Computed values

## Hf₄Ta₈BiSb₂As [Pmm2, no. 25], (001) face
r2SCAN meta-GGA results
surface energy: 1.03 J/m²

## La₂LuTh₄N₇ [P1, no. 1], (211̄) face
r2SCAN meta-GGA results
surface energy: 1.09 J/m²